When Ta on Hf's site next to interstitial H in HfO2 (Pca21) (charge -1, C1 symmetry) is calculated with r2SCAN, the length of the defect's H-Ta bond is 1.811 Å and the net μ_spin is 1 Bohr magnetons.
We ran PBEsol at r2SCAN's lattice on a complex of H in an interstitial position and substitutional Ta on the Hf site in HZO (Pc) (polar orthorhombic polymorph, Hf/Zr ordered in alternate (001) layers, net charge -1, local symmetry C1) and found that its length of the defect's H-Ta bond is 1.832 Å.